Compound  Symmetry  System  measured  Method  Remark  Surface energy per unit area [J/m^2]
AlAs<sub>2</sub>In<sub>2</sub>Sb  Imm2  (100) surface, thickness t = 6.5 Å  -  PBE  -  0.5
HfZrTi2O8  Imm2  (010) surface, 10.1 Å film  -  r²SCAN  -  1.0
Rh<sub>2</sub>TiW  P4/mmm  (110) surface, thickness t = 3.9 Å  -  PET-OMAD-S (machine-learned potential)  -  2.4
ordered Ga<sub>0.5</sub>Al<sub>0.5</sub>As  Pmc2<sub>1</sub>  (010) surface, thickness t = 13.8 Å  -  PBEsol  -  0.7
cobaltic fluoride  R-3c  (10-10) surface, thickness t = 5.9 Å  -  PET-OMat-S (machine-learned potential)  not the ground state  0.3
wurtzite zinc monoselenide  -  (10-10) surface, thickness t = 13.8 Å  ZnSe (F-43m): surface energy = 0.6 J/m² ((110) face, fracture energy, fracture experiments)  PET-MAD-S 1.6 (machine-learned potential)  -  0.4
Al<sub>2</sub>NiPt  Pmn2<sub>1</sub>  (100) surface, thickness t = 8.3 Å  -  PBE  -  1.6
Al<sub>3</sub>Cu<sub>2</sub>  P-3m1  (0001) surface, thickness t = 20.0 Å  -  PBEsol  -  1.3